{"compound": "MnFeCo6", "space_group": "P4/mmm", "system": "-1.2% biaxial strain in the (100) plane", "method": "MEAM (force field)", "energy relative to the unstrained structure [meV per atom]": 2.361, "avg. in-plane stress (+ = tension) [GPa]": -2.859}
{"compound": "Mo2RuCuAl8", "space_group": "Pmm2", "system": "+2% biaxial strain in the (001) plane, other dimensions held", "method": "PET-OMAD-S (machine-learned potential)", "energy relative to the unstrained structure [meV per atom]": 13.00, "avg. in-plane stress (+ = tension) [GPa]": 5.698}
{"compound": "Cu₅Ni₃Pt₂", "space_group": "C2/m, #12", "system": "uniaxially strained by +1.5% along [100]", "method": "PET-OMat-S (machine-learned potential)", "energy relative to the unstrained structure [meV per atom]": 1.809, "uniaxial normal stress (compression negative) [GPa]": 3.123}
{"compound": "HfNbO₈Ti₂", "space_group": "Cm, #8", "system": "+0.75% (001) biaxial strain", "method": "DFT-PBE", "energy relative to the unstrained structure [meV per atom]": 1.412, "avg. in-plane stress (+ = tension) [GPa]": 2.284}
{"compound": "CuAu-ordered Ga₀.₅Al₀.₅As", "space_group": "P4̄m2, #115", "system": "uniaxially strained by +1.5% along [100]", "method": "GFN1-xTB (tight binding)", "energy relative to the unstrained structure [meV per atom]": 1.198, "uniaxial normal stress (compression negative) [GPa]": 1.097}
{"compound": "InN", "space_group": "F-43m", "system": "-2% biaxial strain in the (001) plane", "method": "DFT-PBEsol", "energy relative to the unstrained structure [meV per atom]": 5.701, "avg. in-plane stress (+ = tension) [GPa]": -2.873}
{"compound": "Ge₇Si₅", "space_group": "Cm, #8", "system": "shear strain of +3% between the [001] and [010] directions", "method": "GFN1-xTB (tight binding)", "energy relative to the unstrained structure [meV per atom]": 2.285, "shear stress [GPa]": 1.044}
{"compound": "GeO₇SiY₂", "space_group": "C2/m, #12", "system": "uniaxially strained by -2% along [100]", "method": "DFT-PBEsol", "energy relative to the unstrained structure [meV per atom]": 1.845, "uniaxial normal stress (compression negative) [GPa]": -2.091}
{"compound": "MnFe2Pd2Ni7", "space_group": "P4mm", "system": "-1% biaxial strain in the (001) plane", "method": "PET-OMat-S (machine-learned potential)", "energy relative to the unstrained structure [meV per atom]": 1.637, "avg. in-plane stress (+ = tension) [GPa]": -2.224}
{"compound": "SiO2", "space_group": "P6222", "system": "-3.6% uniaxial strain along [1-100]", "method": "non-SCC DFTB (tight binding)", "energy relative to the unstrained structure [meV per atom]": 6.310, "uniaxial normal stress (compression negative) [GPa]": -4.162}
{"compound": "Cl₆CsKTe", "space_group": "F4̄3m, #216", "system": "+2% strain along the [110] axis, no transverse cell relaxation", "method": "DFT-PBE", "energy relative to the unstrained structure [meV per atom]": -0.496, "uniaxial normal stress (compression negative) [GPa]": 0.200}
{"compound": "antiperovskite AlNTi₃", "system": "+0.75% (001) biaxial strain", "method": "DFT-r2SCAN", "energy relative to the unstrained structure [meV per atom]": 0.442, "avg. in-plane stress (+ = tension) [GPa]": 0.643}
{"compound": "As₂GaIn₃N₂", "space_group": "P4̄m2, #115", "system": "+1% (100) biaxial strain", "method": "MACE-MPA-0 (machine-learned potential)", "energy relative to the unstrained structure [meV per atom]": 1.167, "avg. in-plane stress (+ = tension) [GPa]": 0.903}
{"compound": "RuNiGaAl", "space_group": "P4mm", "system": "-3% biaxial strain in the (001) plane", "method": "PET-OMAD-S (machine-learned potential)", "energy relative to the unstrained structure [meV per atom]": 22.60, "avg. in-plane stress (+ = tension) [GPa]": -9.592}
{"compound": "CdHgSTe", "space_group": "P3m1, #156", "system": "-0.8% (0001) biaxial strain", "method": "Stillinger-Weber (force field)", "energy relative to the unstrained structure [meV per atom]": 1.050, "avg. in-plane stress (+ = tension) [GPa]": -0.720}
{"compound": "Ge3Si2", "space_group": "R3m", "system": "+3% biaxial strain in the (100) plane, other dimensions held", "method": "SevenNet-l3i5 (machine-learned potential)", "energy relative to the unstrained structure [meV per atom]": 20.11, "avg. in-plane stress (+ = tension) [GPa]": 4.442}
{"compound": "Li2PdIn", "space_group": "F-43m", "system": "+2.25% uniaxial strain along [111], other dimensions held", "method": "PET-MAD-S 1.6 (machine-learned potential)", "energy relative to the unstrained structure [meV per atom]": 2.365, "uniaxial normal stress (compression negative) [GPa]": 2.089}
{"compound": "Al₂As₃In₄Sb₃", "space_group": "P3m1, #156", "system": "uniaxially strained by -0.8% along [112̄0]", "method": "DFT-PBEsol", "energy relative to the unstrained structure [meV per atom]": 0.270, "uniaxial normal stress (compression negative) [GPa]": -0.455}
{"compound": "AlGaInP₃", "space_group": "P3m1, #156", "system": "+2.25% biaxial (112̄0) strain at constant perpendicular cell length", "method": "GFN1-xTB (tight binding)", "energy relative to the unstrained structure [meV per atom]": 11.59, "avg. in-plane stress (+ = tension) [GPa]": 3.402}
{"compound": "LaFeNi4", "space_group": "P-6m2", "system": "+2.25% biaxial strain in the (0001) plane", "method": "MACE-MPA-0 (machine-learned potential)", "energy relative to the unstrained structure [meV per atom]": 8.110, "avg. in-plane stress (+ = tension) [GPa]": 3.719}
{"compound": "O₅TiW", "space_group": "Amm2, #38", "system": "+2.4% biaxial (001) strain at constant perpendicular cell length", "method": "vdW-DF-C09", "energy relative to the unstrained structure [meV per atom]": 27.14, "avg. in-plane stress (+ = tension) [GPa]": 13.15}
{"compound": "ordered SnS₁.₅Se₀.₅", "space_group": "P3m1, #156", "system": "-1% (0001) biaxial strain", "method": "SevenNet-0+D3(BJ) (machine-learned potential)", "energy relative to the unstrained structure [meV per atom]": 1.757, "avg. in-plane stress (+ = tension) [GPa]": -1.256}
{"compound": "AgCu2Au", "space_group": "P3m1", "system": "+2.4% biaxial strain in the (10-10) plane, other dimensions held", "method": "EAM (force field)", "energy relative to the unstrained structure [meV per atom]": 13.96, "avg. in-plane stress (+ = tension) [GPa]": 5.950}
{"compound": "CsCl-type MnPd", "system": "+2% strain along the [001] axis, no transverse cell relaxation", "method": "PET-OMat-S (machine-learned potential)", "energy relative to the unstrained structure [meV per atom]": 2.257, "uniaxial normal stress (compression negative) [GPa]": 2.320}